Simulation summary

crystal; symmetry; system; theory; remark; result
AuCu3-type ThIn3; -; (110)-oriented surface, terminated by half a layer of In over ThIn; r2SCAN; -; outward relaxation of surface In atoms relative to the slab center -0.17 Å
stibnite Sb2S3; No. 62; S_i center; r2SCAN+rVV10 with HSE06 band edges; further charges may be stable; "(4+/0) defect level above the top of the valence band 0.55 eV; (4+/0) defect level below the bottom of the conduction band 1.28 eV; (0/2-) defect level above the top of the valence band 1.20 eV; (0/2-) defect level below the bottom of the conduction band 0.63 eV"
Sc3PdPt2In3; No. 189; (11-21)-oriented surface, terminated by 2 Pt over 2 Sc and, on the other side, terminated by Pd over In; r2SCAN; -; "average surface energy 1.24 J m⁻²; azimuthally averaged mean surface stress (tensile > 0) 1.2 N/m"
bixbyite In2O3; -; (F_O + Zr_In) complex; PBE0; -; binding energy Eb (F_O^+ + Zr_In^+ -> (F_O–Zr_In)^2+, positive means attraction) -0.47 eV
Ca2VO4; Pbam; (010) surface, ending in CaO over O; r2SCAN+U; -; "filled surface-state level above Ev 0.13 eV; mean tensile surface stress (τ11 + τ22)/2 -0.3 N/m"
cubic perovskite EuPdH3; -; (100)-oriented surface, terminated by EuH over PdH2; r2SCAN; -; workfunction 2.5 eV
β-Ga2O3; No. 12; (F_O + Va_O) complex; r2SCAN; -; "binding energy Eb (F_O^+ + Va_O^2+ -> (F_O–Va_O)^3+, positive means attraction) -0.65 eV; binding energy Eb (F_O^+ + Va_O^0 -> (F_O–Va_O)^+, positive means attraction) 0.33 eV"
TiO2; No. 136; titanium-vacancy-assisted migration of titanium-site strontium, rutile, charge state -6; r2SCAN; The guest and the vacancy have formal charges of one sign, so they may repel, and be kept together only by the definition; 3D migration energy barrier Em 2.03 eV